crystal, system, theory, remark, Bader charge of the reacting H atom at the transition state [e], Bader charge of the reacting Hf atom at the transition state [e]
amorphous Si3N4 with 4.3 NH2 and 4.3 NH per nm², "reaction N-H* + Hf(NEtMe)4 → N-Hf(NEtMe)3* + HNEtMe (Hf(NEtMe)4 = tetrakis(ethylmethylamido)hafnium) at a full inhibitor layer of acetic acid (bound by AcOH + NH2* → C2H3O2* + NH3; 4.3 per nm²), less one molecule per cell,, 1.16 nm² cell", r2SCAN+rVV10, one patch of a glass that a learned potential made; the slab has a lower form, 0.50, 2.47
methylated amorphous SiO2 with 2.8 × 10¹⁴ Si-CH3/cm² and 1.4 × 10¹⁴ OH/cm² (SiOCH model), "reaction O-H* + Hf(NO3)4 → O-Hf(NO3)3* + HNO3, surface cell area 1.45 nm²", r2SCAN+rVV10, one patch of a glass that a learned potential made; the saddle covers only an earlier part of the step; the slab may have a lower form, 0.65, 2.72